| Compound | System | Theory | Remark | Result |
|---|---|---|---|---|
| the reaction Ru(acac)2(CO)2* → Ru(CH3C(O)CHC(CH2)O)(acac)(CO)2* + H* on Ru(0001) precovered with 12.6 Si per nm² | 1.59 nm² cell, acac: acetylacetonate | harmonic transition-state theory on rev-vdW-DF2 | this method missed its lab check on clean surfaces' barriers; the layer has a lower arrangement that the search missed; the search may have missed a lower arrangement of the layer; DFT didn't follow the whole path; may be too fast, as any rise to the separated fragments isn't counted | log10 of the reactive sticking probability at 300 °C -5.2 |
| the reaction NH3* → NH2* + H* on Mo(321) precovered with 3.0 (CH3)3CN per nm² | 1.67 nm² cell | harmonic transition-state theory on optB88-vdW//rev-vdW-DF2 | the same calculation in rev-vdW-DF2 missed its lab check on clean surfaces' barriers; the layer has a lower arrangement that the search missed; counts from the reactant's rearranged layer; the top may be too high, as its layer is in a higher form than the reactant's; the search may have missed a lower arrangement of the layer; any barrier to entering the layer is left out | log10 of the reactive sticking probability at 300 °C, assuming no blocking by the layer -0.6 |
| reaction Rh(MeCp)(chd)* → Rh(MeCp)* + chd* on Rh(111) precovered with 7.6 O per nm² | 1.57 nm² cell, chd: 1,3-cyclohexadiene | harmonic transition-state theory on optB88-vdW//rev-vdW-DF2 | the same calculation in rev-vdW-DF2 missed its lab check on clean surfaces' barriers; the layer has a lower arrangement that the search missed; the search may have missed a lower arrangement of the layer; any barrier to entering the layer is left out; DFT didn't follow the whole path; may be too fast, as any rise to the separated fragments isn't counted | log10 of the reactive sticking probability at 300 °C, assuming no blocking by the layer -0.1 |